First-principles data

When TaNbC2 in C2/m is calculated with DFT (PBEsol), the shortest interatomic distance is 2.199 Å. We ran DFT (PBEsol) on Ag2CuSn in Pm and found that its shortest interatomic distance is 2.703 Å. When MnFeGaAs in P21, monoclinic is calculated with DFT (PBEsol), the shortest interatomic distance is 2.318 Å. When Ba2MnO3 in C2/c is calculated with DFT (PBE) (remark: not the ground state), the shortest interatomic distance is 2.014 Å. We ran DFT (PBEsol) on ZrNb in P21/m and found that its shortest interatomic distance is 2.742 Å. When NiFe in C2/m, monoclinic is calculated with DFT (PBEsol), the shortest interatomic distance is 2.459 Å. We ran DFT (PBE) on InGaPAs in Cm, monoclinic and found that its shortest interatomic distance is 2.380 Å. When NiCu5 in C2/m, monoclinic is calculated with DFT (PBEsol), the shortest interatomic distance is 2.489 Å.